Computed values

the aqueous equilibrium [CrO2(O2)(H2O)] + H2O2 ⇌ [CrO(O2)2(H2O)] + H2O, ligand, in any protonation state: peroxide | DLPNO-CCSD(T)/CBS//B3LYP-D4 plus ωB97M-V/SMD solvation with no outer waters (remark: not checked against measurements, and ωB97M-V/SMD's mean absolute error on binding constants is 8.1 log units; a large T1 diagnostic) | log K at 25 °C 4.9
exchange reaction C3H4O4 + [Si(C3H2O4)(OH)3]⁻ ⇌ H2O + [Si(C3H2O4)2(OH)(H2O)]⁻ in aq. solution, ligand, in any protonation state: malonate | ωB97M-V/SMD//B3LYP-D4 with 12 explicit outer waters plus a DLPNO-CCSD(T) correction found without them (remark: not checked against measurements, and ωB97M-V/SMD's mean absolute error on binding constants is 1.8 log units) | log K at 25 °C 2.0
the aqueous equilibrium [SiF3(OH)3]²⁻ + HF ⇌ [SiF4(OH)2]²⁻ + H2O | PBE0-D3(BJ)/SMD//B3LYP-D4 with no outer waters (remark: not checked against measurements, and ωB97M-V/SMD's mean absolute error on binding constants is 8.1 log units) | log K at 25 °C 12.1
aqueous equilibrium [SiO2F2]²⁻ + HF + H2O ⇌ [SiF3(OH)3]²⁻ | ωB97M-V/C-PCM//B3LYP-D4 with no outer waters (remark: not checked against measurements, and ωB97M-V/SMD's mean absolute error on binding constants is 8.1 log units) | log K at 25 °C 15.2
the aqueous equilibrium [TiO(H2O)5]²⁺ + C2H4O2 ⇌ [TiO(C2H4O2)(H2O)4]²⁺ + H2O, ligand, in any protonation state: acetate | r2SCAN-D4/SMD//B3LYP-D4 with 12 explicit outer waters (remark: not checked against measurements, and ωB97M-V/SMD's mean absolute error on binding constants is 1.8 log units) | log K at 25 °C 0.1
formation of [RuOF4(HF)] and H2O from [RuOF4(H2O)] and HF in aqueous solution | r2SCAN-D4/SMD//B3LYP-D4 with no outer waters (remark: not checked against measurements, and ωB97M-V/SMD's mean absolute error on binding constants is 8.1 log units) | log K at 25 °C -8.9
reaction of [VO(O2)(OH)(H2O)3] with H2O2 in water to give [VO(HO2)(O2)(H2O)] and 3 H2O, ligand, in any protonation state: peroxide | LC-ωPBE-D3(BJ)/SMD//B3LYP-D4 with no outer waters (remark: not checked against measurements, and ωB97M-V/SMD's mean absolute error on binding constants is 8.1 log units) | log K at 25 °C 9.5
reaction of [Ti(OH)4(H2O)2] with C6H6O2 in water to give [Ti(C6H4O2)(OH)2(H2O)2] and 2 H2O, ligand, in any protonation state: catecholate | ωB97M-V/SMD//B3LYP-D4 with no outer waters (remark: not checked against measurements, and ωB97M-V/SMD's mean absolute error on binding constants is 8.1 log units) | log K at 25 °C 6.4 | Δ_rG⦵(25 °C) -36.4 kJ mol⁻¹